Simulation summary

Compound  Symmetry  Case  Theory  Remark  ω_max(Γ) [cm-1]
Ba2MgF6  I4/mmm  +0.75% biaxial strain in the (001) plane  r2SCAN meta-GGA  without LO-TO splitting  562
LiMgPtBi  F4̄3m, No. 216  -  r2SCAN meta-GGA  without LO-TO splitting  290